Simulation summary

AuAgK2Rb2P2 (space group Pm, No. 6) (-0.75% (010) biaxial strain) was studied in M06, where its calculated band gap equals 2.40 eV.